DFT results

formula	symmetry	case	method	remark	result
Hf5C5O2	C2/m	-	AM05	-	density of states within about 0.4 eV of the Fermi level 0.146 states/eV per atom
Nb<sub>2</sub>WMoS<sub>8</sub>	Pmm2, no. 25	biaxially strained by +1% in the (010) plane	GFN1-xTB (tight binding)	doubtful: it relaxed to a cell whose proportions differ from the given one's by over 8%	density of states within about 0.4 eV of the Fermi level 0.511 states/eV per atom; energy relative to the unstrained cell 2.123 meV/atom; mean in-plane stress, positive in tension 1.789 GPa
HfZrMoN<sub>3</sub>	P3m1, no. 156	-	PBEsol	-	density of states within about 0.4 eV of the Fermi level 0.490 states/eV per atom
SnSi<sub>11</sub>	C222, no. 21	biaxially strained by +1.6% in the (001) plane	r2SCAN	-	density of states within about 0.4 eV of the Fermi level 0.342 states/eV per atom; mean in-plane stress, positive in tension 3.067 GPa
Mo<sub>2</sub>SeTe<sub>3</sub>	Pm, no. 6	biaxially strained by +1% in the (001) plane	rev-vdW-DF2	-	density of states within about 0.4 eV of the Fermi level 0.376 states/eV per atom; energy relative to the unstrained cell 2.196 meV/atom; mean in-plane stress, positive in tension 1.474 GPa
Ta3CN2	Imm2	-	PBEsol	-	density of states within about 0.4 eV of the Fermi level 0.229 states/eV per atom
I	Fmmm	at 2 GPa	PBE	-	density of states within about 0.4 eV of the Fermi level 0.515 states/eV per atom
YScV2Si4S4	I4mm	-	r2SCAN	-	density of states within about 0.4 eV of the Fermi level 0.412 states/eV per atom